Simulation summary

formula	symmetry	case	functional	remark	result
Ba2La4Sb3O2	I4/mmm, no. 139	-	r2SCAN meta-GGA	-	average DOS within approximately ±0.4 eV of the Fermi level 0.429 states/eV per atom
ScCrO4	I41/amd, no. 141	vanadium-on-chromium substitution, substituted fraction x = 1/6	r2SCAN meta-GGA	-	average DOS within approximately ±0.4 eV of the Fermi level 0.266 states/eV per atom; spin polarization around the Fermi energy 99.65 %; total magnetic moment per cell 5 μ_B; maximum spin magnetic moment on a single atom 0.870 μ_B
OsSi	Pm-3m	neutral Os vacancy, 32-atom cell	vdW-DF3-opt2	-	average DOS within approximately ±0.4 eV of the Fermi level 0.270 states/eV per atom
IrNi3Si2	Pmc21, no. 26	Fe_Ni center (next to 8 Ni and 5 Si), substituted fraction x = 1/12	r2SCAN meta-GGA	-	average DOS within approximately ±0.4 eV of the Fermi level 0.323 states/eV per atom; spin polarization around the Fermi energy -18.42 %; total magnetic moment per cell 2.542 μ_B; maximum spin magnetic moment on a single atom 2.527 μ_B
Hf2InN	P63/mmc, no. 194	In_i^{×} center, 32 atoms/cell	r2SCAN+SOC	-	average DOS within approximately ±0.4 eV of the Fermi level 0.331 states/eV per atom
Nb5GaSb2	C2/c, no. 15	Sb_Ga^{×} center, 32 atoms/cell	r2SCAN meta-GGA	-	average DOS within approximately ±0.4 eV of the Fermi level 0.546 states/eV per atom
Hf3Au2CuAl3	P31m, no. 157	-	HSE12	-	average DOS within approximately ±0.4 eV of the Fermi level 0.256 states/eV per atom
Ti3TaC3	Cmcm, no. 63	-	rev-vdW-DF2	-	average DOS within approximately ±0.4 eV of the Fermi level 0.373 states/eV per atom
Sr2Au4Ga3Al	P-4m2, no. 115	-	TM	-	average DOS within approximately ±0.4 eV of the Fermi level 0.450 states/eV per atom
Ti4Nb3	P21/m, no. 11	Ti_Nb^{×} center (site 2 of 3), 28 atoms/cell	WC	-	average DOS within approximately ±0.4 eV of the Fermi level 1.576 states/eV per atom
BaPd5Au7	Imm2, no. 44	-	HSE06 hybrid DFT	-	average DOS within approximately ±0.4 eV of the Fermi level 0.301 states/eV per atom
In6AlP3As4	Cm	neutral In vacancy (site 4 of 6), 42-atom cell	HSE12s	doubtful: the cells may differ in a second way, such as a distortion that only some of them made, so their differences needn't come from the stated change	average DOS within approximately ±0.4 eV of the Fermi level 0.367 states/eV per atom
W2B	I4/mcm, no. 140	Y_W center, substituted fraction x = 1/16	AM05	-	average DOS within approximately ±0.4 eV of the Fermi level 0.506 states/eV per atom
TiRhP	P31m, no. 157	Se_P center (next to 6 Rh and 3 Ti), substituted fraction x = 1/9	OFR2	-	average DOS within approximately ±0.4 eV of the Fermi level 0.620 states/eV per atom
Ta2CSb2	R-3m	-	r2SCAN+D3(BJ)	-	average DOS within approximately ±0.4 eV of the Fermi level 0.429 states/eV per atom
YZr5Zn6	Immm, no. 71	-	HSE06 hybrid DFT	-	average DOS within approximately ±0.4 eV of the Fermi level 0.487 states/eV per atom